1. Na3Hg2In3Te8 (space group P-4): r2SCAN lowest optical phonon at the zone centre (negative if imaginary) 11.06 cm⁻¹
2. NaCl-type CdS, -1% equibiaxial strain in (110): LDA lowest optical phonon at the zone centre (negative if imaginary) 142.8 cm⁻¹
3. Zn4SeS2Te (space group Cm), uniaxially strained by +2.4% along [100]: r2SCAN lowest optical phonon at the zone centre (negative if imaginary) 53.70 cm⁻¹
4. AlGa3TiO8 (space group Cm), 5 GPa: r2SCAN lowest optical phonon at the zone centre (negative if imaginary) 83.36 cm⁻¹, mean electronic relative permittivity 3.917, long-wavelength refractive index (mean over directions) 1.979
5. ZnZrNi2 (space group P4/mmm), in the unit cell of MgZrNi2: LDA lowest optical phonon at the zone centre (negative if imaginary) 109.1 cm⁻¹
6. Ni2CuGa (space group P4/mmm), +2.25% shear strain between [110] and [001]: PET-OMat-S (machine-learned potential) lowest optical phonon at the zone centre (negative if imaginary) 149.7 cm⁻¹
7. Al4O4I3Br (space group Cm): r2SCAN+D3(BJ) lowest optical phonon at the zone centre (negative if imaginary) -54.87 cm⁻¹
8. RuZn2Ge (space group P63/mmc): HSE06 lowest optical phonon at the zone centre (negative if imaginary) 82.70 cm⁻¹
9. Xe (space group P63/mmc), 1.5 GPa: r2SCAN+D3(BJ) lowest optical phonon at the zone centre (negative if imaginary) 32.38 cm⁻¹
10. Sc3HfAl8 (space group P3m1): PBEsol lowest optical phonon at the zone centre (negative if imaginary) 114.2 cm⁻¹, resistivity from phonons at 300 K (in the basal plane) 24.15 μΩ cm, resistivity from phonons at 300 K (along c) 37.71 μΩ cm, electron-phonon coupling constant λ 0.224, electrons' mean free path at 300 K 7.938 nm
11. PtCuAl (space group Ama2): PBEsol lowest optical phonon at the zone centre (negative if imaginary) 90.03 cm⁻¹, electron-phonon coupling constant λ 0.374, electrons' mean free path at 300 K 9.862 nm
12. NiO (space group P3m1): rigid-ion Morse (force field) lowest optical phonon at the zone centre (negative if imaginary) 59.31 cm⁻¹
13. Sc2HfInC (space group P4/mmm), uniaxially strained by +1.5% along [110]: MACE-MPA-0 (machine-learned potential) lowest optical phonon at the zone centre (negative if imaginary) 77.61 cm⁻¹
14. Cd3Hg2Zn3S8 (space group P3m1), 1.5 GPa: PBEsol lowest optical phonon at the zone centre (negative if imaginary) 16.54 cm⁻¹
15. Ba5Ta4O15 (space group P-3m1), -1.6% uniaxial strain along [1-100]: PET-OMat-S (machine-learned potential) lowest optical phonon at the zone centre (negative if imaginary) 56.82 cm⁻¹
16. HfNiBi (space group F-43m), -1.5% biaxial strain in the (110) plane: PBEsol lowest optical phonon at the zone centre (negative if imaginary) 134.0 cm⁻¹
17. BeCd2Zn2Te5 (space group R3m), in the unit cell of BeHg2Zn2Te5: PET-OMat-S (machine-learned potential) lowest optical phonon at the zone centre (negative if imaginary) 24.99 cm⁻¹
18. Sc4SnO8 (space group C2/m): PBEsol lowest optical phonon at the zone centre (negative if imaginary) 101.6 cm⁻¹, mean electronic relative permittivity 4.142, long-wavelength refractive index (mean over directions) 2.035
19. HgIn4P4S (space group R3m): SevenNet-0+D3(BJ) (machine-learned potential) lowest optical phonon at the zone centre (negative if imaginary) 19.66 cm⁻¹
20. Cu3TaS2Te2 (space group Cmm2), uniaxially strained by -3% along [010]: PBEsol lowest optical phonon at the zone centre (negative if imaginary) 67.72 cm⁻¹, mean electronic relative permittivity 8.581, long-wavelength refractive index (mean over directions) 2.929
21. LiScNiSi (space group F-43m), +1.2% biaxial strain in the (001) plane: BLYP (remark: doubtful: the differences between the cells may be largely numerical noise or rounding) lowest optical phonon at the zone centre (negative if imaginary) 172.6 cm⁻¹
22. InGa2As2Sb (space group P3m1): r2SCAN lowest optical phonon at the zone centre (negative if imaginary) 36.66 cm⁻¹, mean lattice thermal conductivity at 300 K 10.81 W/(m K), lattice thermal conductivity across the c axis at 300 K 12.10 W/(m K), lattice thermal conductivity along the c axis at 300 K 8.239 W/(m K), mean lattice thermal conductivity at 300 K with a single isotope of each element 10.92 W/(m K)
23. CoPdNi4 (space group P3m1), +2.4% strain along the [11-20] axis, no transverse cell relaxation: r2SCAN lowest optical phonon at the zone centre (negative if imaginary) 60.79 cm⁻¹
24. Mn4Al3Si (space group P4/mmm), +0.75% equibiaxial strain in (001): PBEsol lowest optical phonon at the zone centre (negative if imaginary) 126.2 cm⁻¹